According to PBE+D3(BJ), tin zinc oxide (SnZnO2) in P4mm (remark: doubtful) has a reciprocal of the direction-averaged inverse hole effective mass of 1.094 m_0.
According to PW91, wurtzite GaN in P63mc (+1% uniaxial strain along [11-20]) has a reciprocal of the direction-averaged inverse hole effective mass of 0.414 m_0. As measured, unstrained GaN (hexagonal, P63mc) has a hole mass of 0.6 m_e (298 K).
At the LAK level, potassium lead tin oxide (K2PbSnO3) in C2 shows a reciprocal of the direction-averaged inverse hole effective mass of 0.264 m_0.
At the GGA-PBE level, MgPb4SSe4 in I4mm (+2.4% (110) biaxial strain) shows a reciprocal of the direction-averaged inverse hole effective mass of 0.241 m_0, a strain energy of 9.405 meV/atom and an average in-plane stress (σxx + σyy)/2 (tensile > 0) of 2.024 GPa.
At the PBE+D3 level, InGaP2 in Cm (at 2 GPa) shows a reciprocal of the direction-averaged inverse hole effective mass of 0.180 m_0.
At the GGA-PBEsol level, indium gallium oxide (InGaO3) in R3c (+3% (0001) biaxial strain) shows a reciprocal of the direction-averaged inverse hole effective mass of 1.687 m_0, a strain energy of 22.45 meV/atom and an average in-plane stress (σxx + σyy)/2 (tensile > 0) of 10.76 GPa.
At the r2SCAN+D3(BJ) level, WMo3S6Se2 in Pm (+0.5% axial strain in the [010] direction) shows a reciprocal of the direction-averaged inverse hole effective mass of 0.748 m_0, a strain energy of 0.265 meV/atom and a tension-positive uniaxial stress of 1.034 GPa.
According to r²SCAN, Cd4SeTe3 in I-42m has a reciprocal of the direction-averaged inverse hole effective mass of 0.210 m_0.